Calculations on the gas-phase reaction HfF4 + NH3 → HfF3(NH2) + HF with ωB97M-V//PBE0-D3(BJ) (remark: not checked against measurements) yield a reaction enthalpy at 298 K of 104.1 kJ/mol, a Gibbs energy of reaction at 298 K and 1 bar of 96 kJ/mol, a Gibbs energy of reaction at 500 K and 1 bar of 91 kJ/mol and a Gibbs energy of reaction at 700 K and 1 bar of 85 kJ/mol.
Calculations on Ce-doped o-HfO2 (Pca2₁) at 12.5% of the cation sites, with the dopants layered in successive adjacent cation planes perpendicular to a (stress-free, Hf28Ce4O64 cell, uniform polarization reversal through the tetragonal structure) with HSE06 on r2SCAN+rVV10 geometries (remark: not checked against measurements; the tetragonal structure is no minimum here, so the path may pass by others) yield a switching barrier of 56.3 meV per formula unit.
With ωB97M-V/SMD//B3LYP-D4 with no outer waters, we obtain for the triply charged cation [Ru(CH4N2O)(H2O)5]³⁺ in water (octahedral, doublet, ligand bound by 1 carbonyl O; ligand, in any protonation state: urea) a Wiberg bond order from Ru to the ligand's carbonyl O of 0.52, a lowest Wiberg bond order from Ru to water of 0.34 and a highest Wiberg bond order from Ru to water of 0.39.
Calculations on the first intermediate in the aqueous cleavage of the Ga-O bond of [Ga(OH)3-OSi(OH)3]⁻ (a cluster model of a silicate of Ga) by HF2⁻ (3 further explicit waters, etchant at 1 mol/L, a path on which the metal first binds the new group; at this point: with the bond whole and a new group other than water on the metal) with B3LYP-D4/C-PCM (remark: continuum solvation is poor at so high a charge) yield a Ga-O distance (bond to the leaving group) of 1.841 Å, a Ga-F distance (new bond) of 1.854 Å and an angle between the new bond and the bond to the leaving group of 102 degrees.
With LAK on r2SCAN geometries, we obtain for an O vacancy holding one H (charge 0; as H on metal; the missing O was bonded to 1 Ga and 3 Zn; nearest metals Ga at 1.8 Å, Zn at 2.1 Å, Zn at 2.2 Å, Zn at 3.0 Å and Ga at 3.3 Å) in amorphous Ga-Zn oxide (Ga:Zn = 1:2) (remark: not checked against measurements; a learned potential made the glass; this form is never the stable one in HSE06) a standard deviation of the whole ESR pattern from In, Ga and H hyperfine splittings of 3.6 mT, a standard deviation of the whole ESR pattern from In, Ga and H hyperfine splittings (without the nucleus that adds most) of 2.2 mT and a participation ratio of the spin (as a share of a cell of about 160 atoms) of 0.037.
With r²SCAN, we obtain for diffusion of the Ni vacancy along the (011) twin boundary in MnP-type NiSi (remark: not checked against measurements) a segregation energy from the same defect in bulk NiSi (negative if bound) of -0.24 eV.
With transition-state theory on optB88-vdW//r2SCAN+rVV10, we obtain for the reaction Mo(MeCp)(CO)2(NO) → Mo(MeCp)(CO)2* + NO* (Mo(MeCp)(CO)2(NO) = dicarbonyl(methylcyclopentadienyl)(nitrosyl)molybdenum) on bare Mo(110) surface (1.12 nm² cell, gas at 10 Pa) (remark: r2SCAN+rVV10 missed its lab check on sticking probabilities; the adsorbed molecule has a nearly broken bond; the product can fall back, so it assumes a further step that takes 1 s; with estimated vibrations) a log10 of the net rate per site in s⁻¹, ignoring competing reactions (150 °C) of -15.6, a log10 of the net rate per site in s⁻¹, ignoring competing reactions (250 °C) of -12.6, a log10 of the net rate per site in s⁻¹, ignoring competing reactions (350 °C) of -10.6 and a log10 of the net rate per site in s⁻¹, ignoring competing reactions (450 °C) of -9.2.
Calculations on gaseous Al2Cl6 (name: aluminium trichloride dimer) with binary-encounter-Bethe (BEB) theory on Hartree-Fock orbitals with an ωB97M-V threshold (remark: not checked against measurements) yield a total electron-impact ionization cross section at 100 eV of 20.7 Å², a total electron-impact ionization cross section at 200 eV of 16.0 Å², a total electron-impact ionization cross section at 500 eV of 9.16 Å² and a total electron-impact ionization cross section at 1000 eV of 5.49 Å².